DFT results

We ran optB86b-vdW on TiTaSe4 (P2/m) and found that its net magnetic moment is 0.0 μB/atom. We ran r2SCAN on LaAlSn2 (Cmcm) and found that its net magnetic moment is 0.0 μB/atom. When ThIrGa (P-62m) is calculated with r2SCAN, the net magnetic moment is 0.0 μB/atom. When TiAs2O7 (C2) is calculated with r²SCAN+D4, the net magnetic moment is 0.0 μB/atom. When BaTeS2 (P-421m) is calculated with r2SCAN, the net magnetic moment is 0.0 μB/atom. When L-antimony(III) oxyfluoride (Pnma) is calculated with r²SCAN+D4, the net magnetic moment is 0.0 μB/atom. We ran r2SCAN on NaLuHg2O4 (C2/m) and found that its net magnetic moment is 0.0 μB/atom. We ran r2SCAN on YRhSn2 (Cmcm) and found that its net magnetic moment is 0.0 μB/atom. We ran r²SCAN+U on Li4MoO5 (P-1) and found that its net magnetic moment is 0.0 μB/atom. When PdH (palladium hydride) (Fm-3m) is calculated with r2SCAN, the net magnetic moment is 0.0 μB/atom. When YGaTe2 (R-3m) is calculated with r²SCAN+rVV10, the net magnetic moment is 0.0 μB/atom. We ran r2SCAN on LaAcNi4P4 (Cmmm) and found that its net magnetic moment is 0.0 μB/atom.